Formula; Symmetry; Functional; Volume at 300 K from a machine-learned potential including vibrational effects [Å^3/atom]
Mg2Zn3Si4As9; C2; a learned potential, at 300 K with vibrations, on a structure that the potential relaxed and DFT didn't; 22.29
La3PdBr3; I4132, #214; a learned potential, at 300 K with vibrations, on a structure that the potential relaxed and DFT didn't; 31.86